Calculated properties

compound  case  method  remark  core-level In 3d binding-energy shift (relative to its element's mean in the defect-free film) [eV]
low-density a-InGaZnO₄ (ρ = 5.53 g/cm³)  In atom (neighbours O at 2.16, 2.19, 2.21, 2.21, 2.23 and 2.32 Å; nearest metal Zn at 3.04 Å), quenched structure 2, no defects  r2SCAN ΔSCF  not checked against measurements; a learned potential made the glass  0.18